Calculated properties

| Formula | Symmetry | Case | Functional | Remark | Result |
|---|---|---|---|---|---|
| Cu2V | Cmcm, No. 63 | - | OFR2 | - | density of states within about 0.4 eV of the Fermi level 0.826 states/eV per atom |
| GaZnMg14 | P-6m2, No. 187 | - | OFR2 | - | density of states within about 0.4 eV of the Fermi level 0.366 states/eV per atom |
| Ta2Hf3S3Se7 | P3m1, No. 156 | - | r2SCAN+SOC | - | density of states within about 0.4 eV of the Fermi level 0.312 states/eV per atom |
| Al6CuPt2 | Immm, No. 71 | - | DFT (r2SCAN) | - | density of states within about 0.4 eV of the Fermi level 0.379 states/eV per atom |
| AuSb4Te7 | P-3m1, No. 164 | - | vdW-DF2 | doubtful: the cell's symmetry or starting geometry may have kept it from a lower structure | density of states within about 0.4 eV of the Fermi level 0.478 states/eV per atom |
| PdFeLa2O6 | R-3, No. 148 | - | hybrid DFT (HSE06) | not the ground state | density of states within about 0.4 eV of the Fermi level 0.173 states/eV per atom; spin polarisation near the Fermi level -100 %; largest spin moment on one atom 3.976 μB |
| CaMgIn | I4/mmm | Ag substituting for Mg, 1 in 10 | DFT (PBEsol) | - | density of states within about 0.4 eV of the Fermi level 0.620 states/eV per atom |
| AlCr8Zr3 | P3m1, No. 156 | hafnium on the zirconium site (next to 12 Cr and 4 Zr), 1-in-9 replacement | hybrid DFT (HSE06) | - | density of states within about 0.4 eV of the Fermi level 0.687 states/eV per atom |
| Zr2La13Ca | Amm2, No. 38 | pair in the close arrangement | DFT (r2SCAN) | - | density of states within about 0.4 eV of the Fermi level 1.451 states/eV per atom |
| SnIn3AgAu3 | Pmm2, No. 25 | - | SG4 | - | density of states within about 0.4 eV of the Fermi level 0.325 states/eV per atom |
| Mg2Au9Ag | P4/mmm | Cd substituting for Mg, 1 in 4 | r2SCAN-L | - | density of states within about 0.4 eV of the Fermi level 0.283 states/eV per atom |
| ZnRhMg | I4mm, No. 107 | tin on the zinc site, 1-in-9 replacement | DFT (PBEsol) | - | density of states within about 0.4 eV of the Fermi level 0.318 states/eV per atom |